| Crystal | Space group | Method | Remark | Magnetization M [Bohr magnetons per atom] |
|---|---|---|---|---|
| MnFeAs2 | C2/m | r2SCAN | - | 1.47 |
| PbSrO2 | P21/m, No. 11 | r2SCAN+rVV10 | - | 0.00 |
| HfBa6Te4S6 | P-3, No. 147 | r2SCAN+rVV10 | - | 0.00 |
| SnAuPt4Y5Sb4 | I-4, No. 82 | r2SCAN | - | 0.00 |
| TiNa2F6 | R3, No. 146 | r2SCAN | - | 0.00 |
| ScIn4S6 | C2/m | PBEsol | - | 0.00 |
| InIrAs | F-43m, No. 216 | r2SCAN | - | 0.00 |
| FeZnOF3 | P21/m, No. 11 | r2SCAN+U | - | 0.00 |
| TaLiCs2O4 | Pm-3n, No. 223 | PBE0 | - | 0.00 |
| BaSi2O5 | Pnma, No. 62 | r2SCAN+rVV10 | - | 0.00 |
| SnPbTe2 | R-3m, No. 166 | r2SCAN+rVV10 | - | 0.00 |
| ZnCdMgAsP | P3m1, No. 156 | r2SCAN+rVV10 | - | 0.00 |
| Ge2ON2 | P63/m, No. 176 | r2SCAN | - | 0.00 |
| YSr2O3 | Immm, No. 71 | r2SCAN+rVV10 | - | 0.00 |
| W2Mo5Tc4RuAl2 | P4/mmm | PBEsol | - | 0.00 |
| Hf7ZrO16 | P1 | r2SCAN+rVV10 | - | 0.00 |
| BaTl4S7 | Pmn21, No. 31 | r2SCAN | - | 0.00 |
| VCr2BaO6 | Cmcm, No. 63 | r2SCAN+U | - | 0.00 |
| AlZnAuLi3As3 | C2221, No. 20 | HSE06 | - | 0.00 |
| NiTc7 | P-3m1, No. 164 | r2SCAN | - | 0.00 |
| Bi2O3 | I-43d, No. 220 | r2SCAN | - | 0.00 |
| Sn3Pb2Ag3P6 | I-43m, No. 217 | r2SCAN | - | 0.00 |
| IrRhCoS4 | Imma, No. 74 | r2SCAN+rVV10 | - | 0.00 |
| VTaN2 | P-6m2, No. 187 | r2SCAN | - | 0.00 |
| ordered Sn0.5Ge0.5Te | P63mc, No. 186 | r2SCAN+rVV10 | - | 0.00 |
| Cr2Fe2As2O9 | Pbam, No. 55 | r2SCAN+U | - | 0.00 |
| PtScH | P4/mmm, No. 123 | PBEsol | - | 0.00 |
| Sn19Zn4Ba4 | I-43m, No. 217 | r2SCAN+rVV10 | - | 0.00 |
| beta-MnO2 | P42/mnm | r2SCAN | - | 0.00 |
| rock salt PrAs | - | r2SCAN+rVV10 | 4f moments left out | 0.00 |
| Cu4S5 | I-42m, No. 121 | r2SCAN+rVV10 | - | 0.00 |
| Mo2Si5 | I4/mmm, No. 139 | PBEsol | - | 0.00 |